Computed values

Q: What does r2SCAN+rVV10 give for rubidium indium iodide (Rb4InI5) in #79?
A: The mean Bader charge (Rb) is 0.82 e, the mean Bader charge (In) is 0.63 e and the mean Bader charge (I) is -0.78 e.

Task: estimate the r²SCAN result for intermetallic NbCoPd in #63.
Answer: reflectance (450 nm) 56 %, reflectance (550 nm) 57 %, reflectance (633 nm) 56 % and reflectance (650 nm) 57 %